Calculated properties

LC-ωPBE-D3(BJ)/SMD//B3LYP-D4 run on aqueous cleavage of the Ge-Ge bond of Ge(OGeH3)2(GeH3)-GeH3 (a cluster model of germanium under its native oxide) by F⁻, 3 further explicit waters, etchant at 1 mol/L, direct path with no adduct (remark: this method missed its lab check; no saddle was found, so a constrained structure stands in for it) finished: Gibbs free energy change from the isolated reactants to the first transition state, where the germanium–fluorine bond forms and the germanium–germanium bond breaks, at 25 °C = 134.8 kJ mol⁻¹
PBE0-D3(BJ)/SMD//B3LYP-D4 run on the aqueous cleavage of the Si-O bond of Si(OH)3-OH by water (helped by NH4⁺), 3 further explicit waters, etchant at 1 mol/L, associative path (remark: this method missed its lab check; in ωB97M-V/SMD it lies below a neighboring minimum, so is no barrier from that side) finished: ΔG‡(TS1) vs. separated reactants (Si–O formation + H transfer, 25 °C) = 83.5 kJ mol⁻¹, Gibbs energy of the Si–O cleavage/H-transfer transition state TS2 at 25 °C relative to the reactants at infinite separation = 80.2 kJ mol⁻¹
PBE0-D3(BJ)/SMD//B3LYP-D4 run on H3PO4-induced Si–O scission of SiF3-OSi(NH2)3 (SiON cluster model) in water, 3 further explicit waters, etchant at 1 mol/L, associative path (remark: this method missed its lab check; no saddle was found, so a constrained structure stands in for it) finished: free energy of the Si–O bond-forming transition state TS1 relative to the isolated reactants at 25 °C = -4.3 kJ mol⁻¹
r2SCAN-D4/SMD//B3LYP-D4 run on the aqueous cleavage of the Si-Si bond of Si(SiH3)F2-SiH3 (a cluster model of silicon) by HF2⁻, no further explicit waters, etchant at 1 mol/L, associative path (remark: this method missed its lab check; no saddle was found, so a constrained structure stands in for it; in ωB97M-V/SMD it lies below a neighboring minimum, so is no barrier from that side; with so few waters the separated reactants lie too high, so the etchant seems too reactive) finished: free energy of the Si–F bond-forming transition state TS1 relative to the isolated reactants at 25 °C = 17.5 kJ mol⁻¹
ωB97M-V/C-PCM//B3LYP-D4 run on Si–Si scission by aqueous HF/H3O⁺ in Si(SiH3)2F-SiH3 (Si cluster model), 3 further explicit waters, etchant at 1 mol/L, its parts already together, associative path (remark: this method missed its lab check; in ωB97M-V/SMD it lies below a neighboring minimum, so is no barrier from that side) finished: free energy of activation from the separated reactants to the first transition state at 25 °C (Si–F bond formation with 2 hydrogen transfers) = 71.3 kJ mol⁻¹
PBE0-D3(BJ)/SMD//B3LYP-D4 run on Si–Si bond rupture in aqueous medium with F⁻ as the etching species (silicon represented by the cluster SiH(SiH3)2–SiH3), 6 further explicit waters, etchant at 1 mol/L, direct path with no adduct (remark: this method missed its lab check; no saddle was found, so a constrained structure stands in for it) finished: Gibbs free energy change from the isolated reactants to the first transition state, where the silicon–fluorine bond forms and the silicon–silicon bond breaks, at 25 °C = 121.0 kJ mol⁻¹
LC-ωPBE-D3(BJ)/SMD//B3LYP-D4 run on HF-mediated Al–O bond scission in the Al2O3 model cluster Al(OH)F(H2O)-OAl(OH)2(H2O) in water, 3 further explicit waters, etchant at 1 mol/L, a path on which the metal first binds the new group (remark: this method missed its lab check; includes the metal's uptake of water; the metal may hold too few waters; forms with a further bridge, which can be much lower, were left out) finished: free energy of the Al–F bond-forming transition state TS1 relative to the isolated reactants at 25 °C = -5.4 kJ mol⁻¹
ωB97M-V/C-PCM//B3LYP-D4 run on aqueous Si-Ge scission with F⁻ as the etching species (Si(GeH3)(SiH3)(OH)-GeH3 cluster for SiGe), 3 further explicit waters, etchant at 1 mol/L, associative path (remark: this method missed its lab check; the vibrations don't confirm a saddle) finished: free energy of the Si–F bond-forming transition state TS1 relative to the isolated reactants at 25 °C = 29.2 kJ mol⁻¹
LC-ωPBE-D3(BJ)/SMD//B3LYP-D4 run on Si-O bond cleavage of the [Si(OH)3-OAl(OH)3]⁻ cluster (model of Al silicate) by H3PO4 (aq), 3 further explicit waters, etchant at 1 mol/L, associative path (remark: this method missed its lab check; includes the metal's uptake of water; the metal may hold too few waters; forms with a further bridge, which can be much lower, were left out) finished: free energy of the Si–O bond-forming transition state TS1 relative to the isolated reactants at 25 °C = 41.8 kJ mol⁻¹, relative Gibbs energy of intermediate 1 (adduct, 25 °C, separated reactants = 0) = 31.0 kJ mol⁻¹
r2SCAN-D4/SMD//B3LYP-D4 run on combined attack of H3PO4(aq) and H3O⁺(aq) that cleaves the Si–N bond in silicon nitride modeled as the cluster Si(NH2)2F-N(SiH3)2, 3 further explicit waters, etchant at 1 mol/L, its parts already together, associative path (remark: this method missed its lab check; no saddle was found, so a constrained structure stands in for it) finished: free energy of the Si–O bond-forming transition state TS1 relative to the isolated reactants at 25 °C = -1.5 kJ mol⁻¹, Gibbs free energy of TS3 (Si-O bond formation) relative to the separated reactants at 25 °C = -53.1 kJ mol⁻¹
ωB97M-V/C-PCM//B3LYP-D4 run on neutral aqueous hydrolysis of Si(CH3)2(NH2)–NHSiH3 (a cluster mimicking SiCN) at the Si–N bond, 3 further explicit waters, in pure water, associative path (remark: this method missed its lab check; no saddle was found, so a constrained structure stands in for it) finished: free energy of the Si–O bond-forming transition state TS1 relative to the isolated reactants at 25 °C = 89.4 kJ mol⁻¹
DLPNO-CCSD(T)/CBS//B3LYP-D4 plus ωB97M-V/SMD solvation run on the aqueous oxidation of the Si-Si bond of SiF3-SiH2BH3⁻ (a cluster model of boron-doped silicon) by H2O2, 3 further explicit waters, etchant at 1 mol/L, multistep oxidation (remark: this method missed its lab check; in ωB97M-V/SMD it lies below a neighboring minimum, so is no barrier from that side) finished: ΔG‡(TS1) vs. separated reactants (Si–O formation + H transfer, 25 °C) = 64.1 kJ mol⁻¹
LC-ωPBE-D3(BJ)/SMD//B3LYP-D4 run on the aqueous cleavage of the Si-O bond of Si(OH)3-OH by water (helped by H2PO4⁻), 3 further explicit waters, etchant at 1 mol/L, associative path (remark: this method missed its lab check; in ωB97M-V/SMD it lies below a neighboring minimum, so is no barrier from that side) finished: ΔG‡(TS1) vs. separated reactants (Si–O formation + H transfer, 25 °C) = 54.2 kJ mol⁻¹
r2SCAN-D4/SMD//B3LYP-D4 run on H3PO4-mediated Zr–O bond scission in the ZrO2 model cluster Zr(OH)3-OZr(OH)3 in water, 1 further explicit water, etchant at 1 mol/L, a path on which the metal first binds the new group (remark: this method missed its lab check; in ωB97M-V/SMD it lies below a neighboring minimum, so is no barrier from that side; includes the metal's uptake of water; the metal may hold too few waters; forms with a further bridge, which can be much lower, were left out) finished: free energy of the Zr–O bond-forming transition state TS1 relative to the isolated reactants at 25 °C = -49.4 kJ mol⁻¹
LC-ωPBE-D3(BJ)/SMD//B3LYP-D4 run on Si–C bond breaking by F⁻ in aqueous solution for SiF3–CF3, a cluster model of an unexposed or plasma-treated low-k dielectric film, 3 further explicit waters, etchant at 1 mol/L, associative path (remark: this method missed its lab check; no saddle was found, so a constrained structure stands in for it) finished: free energy of the Si–F bond-forming transition state TS1 relative to the isolated reactants at 25 °C = 33.4 kJ mol⁻¹
LC-ωPBE-D3(BJ)/SMD//B3LYP-D4 run on the aqueous oxidation of the Si-P bond of Si(OH)3-PH2 (a cluster model of phosphorus-doped silicon) by H2O2, 3 further explicit waters, etchant at 1 mol/L, multistep oxidation (remark: this method missed its lab check; in ωB97M-V/SMD it lies below a neighboring minimum, so is no barrier from that side) finished: ΔG‡(TS1) vs. separated reactants (Si–O formation + H transfer, 25 °C) = 72.2 kJ mol⁻¹
r2SCAN-D4/SMD//B3LYP-D4 run on the aqueous oxidation of the Si-H bond of Si(OSiH3)3-H (a cluster model of silicon's native oxide) by H2SO5, 3 further explicit waters, etchant at 1 mol/L, its parts already together, multistep oxidation (remark: this method missed its lab check; a structure keeps a stray imaginary mode) finished: free energy of activation from the separated reactants to the first transition state at 25 °C (Si–O bond formation with 2 hydrogen transfers) = 86.3 kJ mol⁻¹
ωB97M-V/C-PCM//B3LYP-D4 run on Si-Si oxidation step for Si in HF/H2O2/H2O solution (cluster model: SiH(SiH3)F-SiH3), 3 further explicit waters, etchant at 1 mol/L, its parts already together, multistep oxidation (remark: this method missed its lab check; in ωB97M-V/SMD it lies below a neighboring minimum, so is no barrier from that side) finished: ΔG‡(TS1) vs. separated reactants (Si–O formation + H transfer, 25 °C) = 48.5 kJ mol⁻¹
ωB97M-V/SMD//B3LYP-D4 run on aluminum silicate wet-etch step in which aqueous HF2⁻ cleaves the Al–O bond of the model cluster [Al(OH)3-OSi(OH)3]⁻, 3 further explicit waters, etchant at 1 mol/L, a path on which the metal first binds the new group (remark: this method missed its lab check; continuum solvation is poor at so high a charge; includes the metal's uptake of water; the metal may hold too few waters; forms with a further bridge, which can be much lower, were left out) finished: ΔG‡(TS1) vs. separated reactants (Al–F formation + H transfer, 25 °C) = 28.1 kJ mol⁻¹, relative free energy of TS2 at 25 °C (Al-F bond formation, separated reactants taken as zero) = -16.4 kJ mol⁻¹
DLPNO-CCSD(T)/CBS//B3LYP-D4 plus ωB97M-V/SMD solvation run on aqueous cleavage of the Si-Si bond of Si(OH)3-SiH2PH2 (a cluster model of phosphorus-doped silicon) by water, 3 further explicit waters, in pure water, associative path (remark: this method missed its lab check; in ωB97M-V/SMD it lies below a neighboring minimum, so is no barrier from that side) finished: free energy of the Si–O bond-forming transition state TS1 relative to the isolated reactants at 25 °C = 59.3 kJ mol⁻¹, G(TS3, 2 H transfers) − ΣG(isolated reactants) at 25 °C = 78.4 kJ mol⁻¹
PBE0-D3(BJ)/SMD//B3LYP-D4 run on oxidation of the Si-Si bond of a cluster-model native oxide of silicon, SiH(OSiH3)(SiH3)-SiH3, by H2O2 with added HF in water, 3 further explicit waters, etchant at 1 mol/L, its parts already together, multistep oxidation (remark: this method missed its lab check; in ωB97M-V/SMD it lies below a neighboring minimum, so is no barrier from that side) finished: free energy of activation from the separated reactants to the first transition state at 25 °C (Si–O bond formation with 2 hydrogen transfers) = 69.9 kJ mol⁻¹
PBE0-D3(BJ)/SMD//B3LYP-D4 run on neutral-water cleavage of the Si-Si bond in SiH3-SiH3, a cluster model for silicon, in the aqueous phase, 4 further explicit waters, in pure water, associative path (remark: this method missed its lab check; in ωB97M-V/SMD it lies below a neighboring minimum, so is no barrier from that side) finished: free energy of activation from the separated reactants to the first transition state at 25 °C (Si–O bond formation with 2 hydrogen transfers) = 106.1 kJ mol⁻¹